Simulation summary

| crystal | space group | system | method | remark | result |
|---|---|---|---|---|---|
| gas-phase dissociative ionization e⁻ + As(tBu) → As⁺ + tBu + 2 e⁻ | - | - | B2GP-PLYP-D3(BJ)//ωB97X-D3(BJ) | not checked against measurements; an atom's spin-orbit lowering may be too small | thermochemical threshold energy at 0 K 11.73 eV |
| dissociative electron attachment to gas-phase GeCl3(NiPr2) yielding GeCl2(NiPr2)⁻ + Cl | - | - | ωB97M-V//ωB97X-D3(BJ) | not checked against measurements | thermochemical threshold energy at 0 K 0.71 eV |
| the aqueous cleavage of the Si-O bond of Si(OH)3-OSiF3 (a cluster model of SiO2) by HF with H3O⁺ | - | 3 further explicit waters, etchant at 1 mol/L, its parts already together, associative path | LC-ωPBE-D3(BJ)/SMD//B3LYP-D4 | this method missed its lab check; the change with temperature is unreliable | log10 of the Eyring rate per bond in s⁻¹ (80 °C, 1 mol/L of preassociated etchant) 3.5 |
| free-standing ML GaSe containing a same-plane V_SeV_Se divacancy | - | - | r²SCAN+rVV10 | such values missed their lab check | transition level above valence band (+2/+1) -0.20 eV; transition level below conduction band (+2/+1) 2.79 eV; transition level relative to the vacuum level (+2/+1) -6.28 eV; transition level above valence band (+1/0) 0.20 eV; transition level below conduction band (+1/0) 2.39 eV; transition level relative to the vacuum level (+1/0) -5.88 eV |
| a-Si:H supercell of composition H12Si108 (hydrogen atomic fraction 10%) | - | reaction Si-H + H2 → Si-H + H2 of one molecule with one Si-H bond, attack on Si at one representative 1.5 Å bond, its nearest-neighbour distances being 1.50 Å to H and 2.38, 2.39 and 2.41 Å to Si, with the outgoing H attached to 1 Si | transition-state theory on r²SCAN+rVV10 | not checked against measurements; a learned potential made the glass; other bonds change too; may be several orders of magnitude too high; no tunnelling or back reaction | log10 of the rate constant in s⁻¹ (once the molecule is beside the bond, 25 °C) -26.4 |
| a free-standing (110) film of 7 cation layers cut from polar orthorhombic (Pca21) HfO2 | - | polar axis c, bare | r²SCAN+rVV10 | not checked against measurements | mean bond length of O bound to 2 cations (at the face with the lower vacuum level) 2.00 Å; mean Bader charge of O bound to 2 cations (at the face with the lower vacuum level) -1.26 e; mean bond length of O bound to 3 cations (at the face with the lower vacuum level) 2.10 Å; mean Bader charge of O bound to 3 cations (at the face with the lower vacuum level) -1.31 e |
| amorphous SiO2 with an amorphous HfO2 overlayer | - | Hf atom (bonded to 6 O at 2.06 to 2.29 Å; 0.0 Å from the defect's centre; 2.0 Å into the amorphous HfO2 from the interface) at a regular Hf atom (as a self-trapping site) (charge -1; spin moment 1 μB; 2.0 Å into the amorphous HfO2 from the interface) in a stack | HSE06 | one small model of the interface; includes a wider rearrangement of the stack | intrinsic-atomic-orbital (IAO) charge of Hf (ground state) 1.38 e |
| CH3C(CH)CC(CH)CH3* → CH3C(C)CC(CH)CH3* + H* on Ru(10-11) | - | - | rev-vdW-DF2 | this method missed its lab check | activation barrier from the adsorbed reactant 0.63 eV |
| the reaction AlH2(Me-amd)* → AlH2* + Me-amd* on Al/Co-terminated CoAl(110) | - | Me-amd: N,N'-dimethylacetamidinate | r²SCAN+rVV10//rev-vdW-DF2 | the same calculation in rev-vdW-DF2 missed its lab check; the path may rise further; a much lower path may exist; only an estimate, as no saddle converged; the slab's lower magnetic state isn't used | activation barrier from the adsorbed reactant 1.36 eV; energy of the transition state relative to the gas-phase reactant -2.89 eV |
| isolated O⁰–Sb⁰ atom pair | - | unrestricted formalism, lowest electronic state obtained | scalar-relativistic r²SCAN | - | net number of unpaired spins (0.2 Å apart) 1; net number of unpaired spins (0.25 Å apart) 1; net number of unpaired spins (0.3 Å apart) 1; net number of unpaired spins (0.35 Å apart) 1; net number of unpaired spins (0.4 Å apart) 3; net number of unpaired spins (0.45 Å apart) 3 |
| (0001)-oriented α-Al2O3 with its surface hydroxylated to 15.3 bridging OH per nm² | - | surface O atom (bonded to 2 Al, and to Al of the adsorbate; accepting an H bond from O; level with the adsorbate-free surface's top heavy atom; one of 2 alike) beside the adsorbed product of the step O-H* + O-AlMe2* → (O)2AlMe* + CH4 (earlier: AlMe3 monomer binds at O-H and loses Me as CH4), adsorbed at an areal density of 0.73/nm² | r²SCAN+rVV10 | the product may have lower forms | shortest bond length O-Al 1.77 Å; longest bond length O-Al 1.95 Å; bond length O-Al (to the adsorbate) 1.75 Å; hydrogen-bond length from H to its acceptor (accepted from O) 2.21 Å |
| an adatom of Cl on free-standing monolayer 2H-MoSe2 | - | - | dielectric-dependent range-separated hybrid r²SCAN | - | highest stable charge 1 e; lowest stable charge -1 e |
| Al7N8Sc | Cm | point defect As_Sc, chemically ordered alloy, growth conditions giving the lowest formation energy, Δμ(As) = 0 eV, Δμ(Sc) = -3.33 eV with respect to elemental As and Sc | r²SCAN with HSE06 band edges | the host itself is unstable; the chemical potentials are unsure; not checked against measurements | formation energy with Fermi level at valence band top (charge +2) -4.02 eV; formation energy with Fermi level at valence band top (charge +1) -0.21 eV; formation energy with Fermi level at valence band top (charge 0) 3.03 eV; formation energy with Fermi level at valence band top (charge -1) 7.86 eV; formation energy with Fermi level at valence band top (charge -2) 12.66 eV; formation energy with Fermi level in mid gap 1.33 eV |
| Br-adsorbed Si(100) (θ = 10.2 Br/nm², clean starting surface: p(2×2), buckled dimers) | - | removal of one surface atom as SiBr2(g), 1.18 nm² slab cell | RPBE//r²SCAN+rVV10 | not checked against measurements; a rebuilt layer, which a real surface needn't reach; an upper bound | removal energy (at the easiest site found, with any ligands taken from the surface) 0.47 eV |
| gas-phase EI fragmentation pathway RuI(CO)2 + e⁻ → [RuI(CO)]⁺ + CO + 2e⁻ | - | - | r²SCAN-D4//ωB97X-D3(BJ) | not checked against measurements | thermochemical threshold energy at 0 K 10.54 eV |
| single Mo interstitial in amorphous SiOₓ, x = 1.5 | - | q = +1, E_F = E_g/2 above the VBM, average of the lowest-energy sites of all cells | r2SCAN | not checked against measurements; the glass is a bond-switching model; the glass settled further in some cells | solution energy (against bulk Mo) 4.12 eV; solution energy (against a free Mo atom) -1.50 eV |
| Al(CH3) adsorbed on Al/Ni-terminated NiAl(110) precovered with 6.4 CH per nm² | - | 0.94 nm² cell | rev-vdW-DF2 | this method missed its lab check on clean surfaces; the layer has a lower arrangement that the search missed | formation energy (against Al(s), CH4(g) and H2(g)) -0.53 eV; change in adsorption energy from the clean surface (positive if weaker) -0.22 eV |
| the reaction BH3* → BH2* + H* on Rh(111) precovered with 1.3 acac per nm² | - | 1.57 nm² cell, acac: acetylacetonate | harmonic transition-state theory on RPBE//rev-vdW-DF2 | - | log10 of the forward rate constant in s⁻¹ (200 °C) 13.0; log10 of the forward rate constant in s⁻¹ (300 °C) 13.1; log10 of the forward rate constant in s⁻¹ (400 °C) 13.1 |
| t-ZrO2:Lu (P42/nmc) with 18.8% Lu on the cation sublattice and 4.69% charge-compensating V_O on the O sublattice | - | zero stress, one Zr26Lu6O61 special quasirandom structure (SQS) | HSE06 | not checked against measurements; the tetragonal cell is distorted, and is tetragonal only on average; nearer to cubic than to tetragonal | shortest edge of the pseudocubic cell 5.113 Å; middle edge of the pseudocubic cell 5.140 Å; longest edge of the pseudocubic cell 5.145 Å |
| Ru2Si | Pnma | ideal stoichiometry | PBEsol + transition-state theory with r²SCAN vibrations | the same calculation in r2SCAN missed its lab check on diffusion in compounds; a lower path may exist | Arrhenius activation energy at 300 °C of the net-transport (not tracer) diffusivity of Si (along a) 4.10 eV; log10 of the net-transport (not tracer) diffusivity of Si in cm²/s at 100 °C (along a) -54.8; log10 of the net-transport (not tracer) diffusivity of Si in cm²/s at 300 °C (along a) -35.5; log10 of the net-transport (not tracer) diffusivity of Si in cm²/s at 400 °C (along a) -30.1 |
| Al2O3-covered, arsenic-terminated In0.5Ga0.5As(001) | - | added O atom (bonded to 1 H at 0.99 Å, 1 Ga at 1.95 Å and 1 In at 2.25 Å; 4.9 Å into the In0.5Ga0.5As from the interface) at O on As's site with added H (charge 0; 4.4 Å into the In0.5Ga0.5As from the interface) in a stack | PBEsol ΔSCF on HSE06 geometries | atoms' shifts narrowly missed their lab check; one small model of the interface; the alloy is an ordered stand-in; includes this model's interface dipole | core-level O 1s binding-energy shift (relative to the mean line inside the amorphous Al2O3 without the defect) -1.40 eV; initial-state part of the O 1s shift (relative to the mean line inside the amorphous Al2O3 without the defect) -0.01 eV; final-state (screening) part of the O 1s shift (relative to the mean line inside the amorphous Al2O3 without the defect) -1.39 eV |
| an intermediate of the gas-phase reaction HfCpCl3 + Si(NH2)4 → Hf(NH2)Cl3 + Si(NH2)3(cyclo[CHCHCHCHCH]) | - | singlet, with both the old and the new bonds; second reactant: a molecular model of an amino group; surface modeled: silicon nitride | ωB97M-V//ωB97X-D3(BJ) | not checked against measurements | enthalpy at 298 K relative to the separated reactants 65.4 kJ/mol |
| gas-phase silylation Pt(acac)2 + SiH4 → Pt(SiH3)(acac) + Hacac | - | Hacac: acetylacetone (enol), acac: acetylacetonate | PBE0-D3(BJ)//ωB97X-D3(BJ) | not checked against measurements; a far lower saddle may exist | transition-state enthalpy at 298 K (relative to the separated reactants, singlet path, step 1 of 2) 105.0 kJ/mol |
| freestanding (010)-oriented monoclinic ZrO2 (P21/c) thin film with a thickness of 6 cation layers | - | adsorbate density 2 NH3/27 Å² on each face | r²SCAN+rVV10 | not checked against measurements | spacing between cation layers 1 and 2 (counted from the surface, mean of both faces) 2.617 Å; spacing between cation layers 2 and 3 (counted from the surface, mean of both faces) 2.625 Å; spacing between cation layers 3 and 4 (counted from the surface, mean of both faces) 2.614 Å |